With PBE, we obtain for VRuSi (P-62m) an average volume per atom of 13.7 Å³/atom.
Calculations on Mg2CoTa2O8 (C2/c) with PBE+U yield a heat of formation of -2.98 eV/atom.
With PBE, we obtain for ordered Cd0.5Mg0.5Te (Pmmm, #47) (on the lattice of CdMnTe2) (remark: doubtful) an electronic DOS in a window of about ±0.4 eV centered on the Fermi energy of 0.204 states/eV per atom.
Calculations on Ba2ZrFeO6 (Fm-3m) with PBE yield a heat of formation of -2.59 eV/atom.